Computed values

1. Pt3Ag2Cu2 (C2/m): DFT-r2SCAN density of states within about 0.2 eV of the Fermi energy 0.450 states/eV per atom, GH 46.27 GPa, E_VRH 127.8 GPa, Hill-averaged Poisson ratio 0.381, isotropic aggregate VP 4.018 km/s, transverse acoustic velocity vT in polycrystalline form 1.763 km/s
2. ScC3O6H3 (R3m): SCAN (remark: doubtful) hole eff. mass (directional harmonic avg.) 1.496 mₑ
3. defect chalcopyrite CdAl2S4 (I-4): DFT-PBEsol me* 0.26 mₑ
4. ZrPdSi (Pnma), biaxial ε∥ = +1.5%, (001) plane: HISS strain energy 7.910 meV per atom, average in-plane normal stress (+ tensile, − compressive) 5.021 GPa
5. Fe3Co4Si2 (P-3m1): DFT-PBEsol density of states within about 0.2 eV of the Fermi energy 0.619 states/eV per atom, spin polarisation near the Fermi level -28.12 %, highest spin magnetic moment among all atomic sites 2.727 Bohr magnetons
6. Co4CuPt3 (Cm): MACE-MPA-0 (machine-learned potential) mean atomic volume 13.1 Å³ per atom
7. Pb4SrTe5 (R-3m): DFT-r2SCAN calculated energy band gap 1.32 eV
8. BiSbO4 (I41/amd): WC (remark: doubtful: it includes the strain energy of another functional's geometry) ΔHf -1.21 eV per atom
9. Ta3TiC2Ge2 (P3m1): PBEsol+DMFT highest long-lived on-site d-electron moment in the paramagnetic (PM) phase 0.104 Bohr magnetons, highest instantaneous on-site magnetic moment of the d electrons 1.563 Bohr magnetons, QP mass enhancement 1.037
10. Nb2CSb MAX phase (P63/mmc): r2SCAN+SOC density of states within about 0.2 eV of the Fermi energy 0.504 states/eV per atom
11. Ag3Au5Al6 (Amm2): DFT-PBEsol density of states within about 0.4 eV of the Fermi energy 0.209 states/eV per atom
12. IrAuCd2In2 (P4/mmm): DFT-HSE06 calculated energy band gap 0.00 eV